Mg$_3$ZnAg$_2$F$_{10}$ (space group Cm) was studied in r²SCAN, where its m$_e$* equals 0.55 m0.